Simulation summary

Within PBE+D3(BJ), a sheet of Pt3Se4Te2 (P3m1) (1 layer) is found to have an E_f of -0.3 eV/atom. A neutral vacancy on the nickel sublattice (next to 3 Cd, 2 Ni and 6 Ti) in Cd1 Ni1 Ti1 (#189) (pure-element reservoirs, 27-atom supercell) was studied in DFT-LDA (remark: doubtful: it includes the strain energy of another functional's geometry), where its formation energy E_f equals 2.0 eV. B2 ruthenium monoaluminide(110) (#221) (d_slab = 10.5 Å) was studied in DFT-LDA, where its work function Φ equals 5.0 eV. Al2 In1 N6 Sc3 (#8) was studied in vdW-DF-cx (remark: doubtful: it includes the strain energy of another functional's geometry), where its E_f equals -1.6 eV/atom. Ga1 In1 O6 Sc2 (#8) was studied in DFT-LDA (remark: doubtful: it includes the strain energy of another functional's geometry), where its E_f equals -2.8 eV/atom. Pb substituting for In (4-fold site) in InGaS3 (P1) (1 in 6) was studied in PBE+D3 (remark: doubtful: it includes the strain energy of another functional's geometry), where its ΔE_sub equals 1.5 eV. Within GGA-PBEsol, the (10-10) surface of ScAgGe (P-62m) (15.7 Å film) is found to have a nearest-neighbor distance averaged over all atoms of 2.670 Å, a slab thickness between the outermost nuclei of 14.60 Å and a smallest interatomic separation of 2.577 Å. TaFe3 (Fm-3m) was studied in r²SCAN, where its electronic density of states near the Fermi level (within about 0.4 eV) equals 0.650 states/eV per atom, its electron spin polarization in an energy window around EF equals 5.09 %, its G_Hill equals 67.72 GPa, its E_Hill equals 179.8 GPa, its maximum local spin moment equals 2.835 μB and its mixing energy relative to Ta and Fe in the Im-3m structure equals -11.71 meV atom⁻¹.